{"compound": "m-ZrO2", "system": "Ge_Zr-V_O complex, defect charge -2, O site with CN = 3, host d(O–Zr) = 2.05–2.16 Å", "method": "r2SCAN", "remark": "such values missed their lab check", "initial-state chemical shift of the oxygen 1s binding energy for one atom 2.2 Å from the centre of the defect, referenced to the perfect lattice [eV]": -0.09, "initial-state chemical shift of the oxygen 1s binding energy for one atom 2.3 Å from the centre of the defect, referenced to the perfect lattice [eV]": -0.37, "O 1s BE shift vs. the defect-free crystal in the initial-state approximation (single atom 2.9 Å from the defect centre, 3rd highest in value of 3 environments at this distance) [eV]": -0.86, "initial-state O 1s core-level binding energy shift relative to the pristine crystal for an atom 2.9 Å from the defect center (2nd highest value among 3 inequivalent site types at that distance) [eV]": -0.68, "initial-state O 1s core-level binding-energy shift relative to the perfect crystal (single atom 2.9 Å from the defect center, highest value among 3 inequivalent sites at that distance) [eV]": -0.15, "initial-state chemical shift of the oxygen 1s binding energy for one atom 3.0 Å from the centre of the defect, referenced to the perfect lattice [eV]": -0.17}
{"compound": "α-Al2O3", "space_group": "R-3c", "system": "C on Al's site next to F on O's site, charge 0", "method": "r2SCAN", "remark": "such values missed their lab check", "initial-state chemical shift of the oxygen 1s binding energy for one atom 1.5 Å from the centre of the defect, referenced to the perfect lattice [eV]": 1.30, "initial-state chemical shift of the oxygen 1s binding energy for one atom 1.6 Å from the centre of the defect, referenced to the perfect lattice [eV]": 1.27, "initial-state chemical shift of the oxygen 1s binding energy for one atom 2.2 Å from the centre of the defect, referenced to the perfect lattice [eV]": 1.22, "initial-state chemical shift of the oxygen 1s binding energy for one atom 2.3 Å from the centre of the defect, referenced to the perfect lattice [eV]": -1.11, "initial-state chemical shift of the oxygen 1s binding energy for one atom 2.4 Å from the centre of the defect, referenced to the perfect lattice [eV]": -1.10, "initial-state chemical shift of the oxygen 1s binding energy for one atom 3.3 Å from the centre of the defect, referenced to the perfect lattice [eV]": -0.03}
{"compound": "cubic In2O3", "system": "Ca_In center, charge state -1, at the In site with 6 O neighbors at 2.18 Å", "method": "r2SCAN", "remark": "such values missed their lab check", "O 1s ΔBE (initial state, defective minus perfect crystal, 6-atom average at 2.3 Å from the defect center) [eV]": -0.80}
{"compound": "monoclinic HfO2", "system": "Si_Hf-O_i complex, defect charge -2, O site with CN = 3, host d(O–Hf) = 2.04–2.14 Å", "method": "r2SCAN", "remark": "such values missed their lab check", "initial-state chemical shift of the oxygen 1s binding energy for one atom 0.5 Å from the centre of the defect, referenced to the perfect lattice [eV]": -0.70, "initial-state chemical shift of the oxygen 1s binding energy for one atom 2.2 Å from the centre of the defect, referenced to the perfect lattice [eV]": 0.20, "O 1s ΔBE (initial state, defective minus perfect crystal, 2-atom average at 2.3 Å from the defect center) [eV]": -0.32, "initial-state chemical shift of the oxygen 1s binding energy for one atom 2.5 Å from the centre of the defect, referenced to the perfect lattice [eV]": -1.14, "initial-state chemical shift of the oxygen 1s binding energy for one atom 2.8 Å from the centre of the defect, referenced to the perfect lattice [eV]": -0.43, "initial-state chemical shift of the oxygen 1s binding energy for one atom 3.2 Å from the centre of the defect, referenced to the perfect lattice [eV]": -0.64}
{"compound": "monoclinic InGaZnO4", "space_group": "#10", "system": "In_i center, q = +3 defect on the In lattice site with d(In–O) = 2.17–2.23 Å (×6), Ga/Zn row-ordered model", "method": "r2SCAN", "remark": "such values missed their lab check", "O 1s ΔBE (initial state, defective minus perfect crystal, 2-atom average at 5.6 Å from the defect center) [eV]": 1.55}
{"compound": "alpha-quartz SiO2", "space_group": "#154", "system": "Hf_Si-H_i complex, q = +1", "method": "r2SCAN", "remark": "such values missed their lab check", "initial-state chemical shift of the oxygen 1s binding energy for one atom 0.9 Å from the centre of the defect, referenced to the perfect lattice [eV]": 3.11, "initial-state chemical shift of the oxygen 1s binding energy for one atom 2.1 Å from the centre of the defect, referenced to the perfect lattice [eV]": 0.89, "initial-state chemical shift of the oxygen 1s binding energy for one atom 2.7 Å from the centre of the defect, referenced to the perfect lattice [eV]": 0.76, "initial-state chemical shift of the oxygen 1s binding energy for one atom 2.9 Å from the centre of the defect, referenced to the perfect lattice [eV]": 0.75, "initial-state chemical shift of the oxygen 1s binding energy for one atom 3.0 Å from the centre of the defect, referenced to the perfect lattice [eV]": 1.29, "initial-state chemical shift of the oxygen 1s binding energy for one atom 3.1 Å from the centre of the defect, referenced to the perfect lattice [eV]": 1.21}
{"compound": "monoclinic HfZrO4", "space_group": "#7", "system": "C_O-H_i complex, +1 charge state, polar o-phase, Hf and Zr ordered on alternate (001) planes, O site with O–Zr = 2.04–2.16 Å (×2) and O–Hf = 2.13 Å (×1)", "method": "r2SCAN", "remark": "such values missed their lab check", "initial-state chemical shift of the oxygen 1s binding energy for one atom 1.8 Å from the centre of the defect, referenced to the perfect lattice [eV]": 1.74, "initial-state chemical shift of the oxygen 1s binding energy for one atom 2.4 Å from the centre of the defect, referenced to the perfect lattice [eV]": -0.02, "initial-state O 1s core-level binding-energy shift relative to the perfect crystal (single atom 2.6 Å from the defect center, lower value of the 2 inequivalent sites at that distance) [eV]": -0.04, "initial-state O 1s core-level binding energy shift relative to the pristine crystal for an atom 2.6 Å from the defect center (higher value of 2 inequivalent site types at that distance) [eV]": 0.25, "initial-state chemical shift of the oxygen 1s binding energy for one atom 2.7 Å from the centre of the defect, referenced to the perfect lattice [eV]": 0.22, "initial-state O 1s core-level binding-energy shift relative to the perfect crystal (single atom 2.9 Å from the defect center, lower value of the 2 inequivalent sites at that distance) [eV]": 0.15}